Calculated properties

DSH run on monoclinic SnTiBr6 (space group C2/m), on the lattice of SnZrBr6 finished: theoretical energy gap = 2.25 eV